Formula; Space group; Case; Functional; Remark; Result
Ru2MoW; Pmmm; -; DFT-HSE06; -; "isotropic aggregate VS 2.964 km/s; Debye characteristic temperature from elastic data 406.7 K"
V2MoB6; P6/mmm; -; DFT-PBEsol; -; "softest optical mode frequency at q = 0 (negative if unstable) 148.4 cm-1; phonon contribution to the basal-plane electrical resistivity at room temperature 23.48 μΩ·cm; c-axis electron-phonon resistivity at room temperature 15.62 μΩ·cm; EPC constant λ 0.642; electron mean free path λ (300 K) 4.701 nm"
ZrHfO4; P2/c; -; HLE16; -; theoretical minimum direct band gap 4.277 eV
Cs2TeN2; R-3m; -; DFT-PBEsol; -; ε(0) 8.9
Zn2Pd3PtSi4; C2; -; r2SCAN+SOC; -; "mean density of states in a window of roughly ±0.4 eV centred on EF 0.282 states/eV per atom; ΔE_mix vs. C2/m ZnPt2Si2 and C2/m ZnPd2Si2 -4.345 meV per atom"
TlK2AsCl6; R3; -; DFT-PBEsol; without LO-TO splitting; highest Γ-point phonon frequency 255 cm-1
V2TiZrSi2; P4mm; -; DFT-HSE06; -; atomic volume 15.2 Å^3/atom
PdTa; P4/nmm; -1.5% equibiaxial strain in (001); HISS; without LO-TO splitting; highest Γ-point phonon frequency 219 cm-1
InCu2Ta; Fm-3m; +3% equibiaxial strain in (110), other strain components zero; DFT-r2SCAN; -; "average nearest-neighbor distance ⟨dNN⟩ 2.733 Å; min. Cu–1NN distance 2.732 Å; distance from copper to the furthest atom in its first coordination sphere 2.789 Å"
RhNaF6; R-3; -; BLYP; -; magnetic moment 0.25 μB per atom
AuSCl; P-1; -; r2SCAN+D3(BJ); without LO-TO splitting; highest Γ-point phonon frequency 445 cm-1
Zn3CdSe2Te2; Pm; -3.6% equibiaxial strain in (010); PET-MAD-S 1.6 (machine-learned potential); -; atomic volume 25.9 Å^3/atom